## AlH3(N(CH3)3) adsorbed on Al/Ni-terminated NiAl(110) precovered with 1.2 iPr-amd per nm², 1.64 nm² cell, iPr-amd: N,N'-diisopropylacetamidinate
rev-vdW-DF2 results
shortest bond from adsorbate Al to surface Ni: 2.42 Å
shortest bond from adsorbate Al to surface Al: 2.83 Å
shortest bond from adsorbate H to surface Ni: 1.56 Å
Al-N bond length within the adsorbate: 2.12 Å
longest C-N bond length within the adsorbate: 1.49 Å
longest Al-H bond length within the adsorbate: 1.85 Å